Simulation summary

| Compound | Space group | Theory | ΔH_f [eV atom⁻¹] |
|---|---|---|---|
| F1 Mn1 Se3 V1 | P3m1, #156 | r²SCAN+rVV10 | -1.31 |
| Rb2ZnSb2Te5 | P21/m | HSEsol | -0.56 |